Pb$_{4}$SnS$_{3}$Se$_{2}$ (Imm2, No. 44), -3% equibiaxial strain in (100) | DFT (PBEsol) | energy relative to the unstrained cell 16.89 meV/atom | mean in-plane stress, positive in tension -3.561 GPa
In$_{2}$Ga$_{2}$SSe$_{3}$ (Pm, No. 6), -2% equibiaxial strain in (001) | r2SCAN+D4 | energy relative to the unstrained cell 7.036 meV/atom | mean in-plane stress, positive in tension -2.207 GPa
tantalum oxide Ta$_{2}$O$_{5}$ (Pmmn, No. 59), uniaxially strained by +3% along [010] | GAM | energy relative to the unstrained cell 7.004 meV/atom | uniaxial stress, positive in tension 5.217 GPa
Mg3RhGa2 (Immm), +2% uniaxial strain along [100], other dimensions held | MACE-MPA-0 (machine-learned potential) (remark: doubtful: it relaxed to a cell whose proportions differ from the given one's by over 8%) | energy relative to the unstrained cell 2.109 meV/atom | uniaxial stress, positive in tension 1.769 GPa
Cd$_{2}$Zn$_{4}$S$_{3}$Se$_{3}$ (P3m1, No. 156), ε$_{biax}$ = +1% in the (10-10) plane, all other strains zero | PET-OMAD-S (machine-learned potential) | energy relative to the unstrained cell 2.034 meV/atom | mean in-plane stress, positive in tension 1.415 GPa
In$_{4}$AsSb$_{3}$ (Pmm2, No. 25), ε$_{biax}$ = +2% in the (001) plane, all other strains zero | PET-OMat-S (machine-learned potential) | energy relative to the unstrained cell 7.232 meV/atom | mean in-plane stress, positive in tension 1.611 GPa
rubidium magnesium cadmium fluoride Rb$_{2}$MgCdF$_{6}$ (Fm-3m, No. 225), +2.25% equibiaxial strain in (001) | SevenNet-l3i5 (machine-learned potential) | energy relative to the unstrained cell 5.679 meV/atom | mean in-plane stress, positive in tension 2.417 GPa
MgMoN2 (P63/mmc), +1% uniaxial strain along [0001] | AM05 | energy relative to the unstrained cell 1.401 meV/atom | uniaxial stress, positive in tension 5.066 GPa
LaInF6 (Fm-3m), +2% biaxial strain in the (001) plane | PET-MAD-S 1.6 (machine-learned potential) | energy relative to the unstrained cell 9.755 meV/atom | mean in-plane stress, positive in tension 3.495 GPa
GaAlB$_{2}$N$_{4}$ (R3m, No. 160), +2% equibiaxial strain in (0001) | DFT (PBEsol) | energy relative to the unstrained cell 10.56 meV/atom | mean in-plane stress, positive in tension 10.23 GPa
TeSe2 (C2/m), -3% biaxial strain in the (100) plane | r2SCAN+D3(BJ) | energy relative to the unstrained cell 16.54 meV/atom | mean in-plane stress, positive in tension -2.670 GPa
rutile SnO$_{2}$, +3.6% uniaxial deformation along [001], cell otherwise fixed | rigid-ion Morse (force field) | energy relative to the unstrained cell 19.04 meV/atom | uniaxial stress, positive in tension 13.66 GPa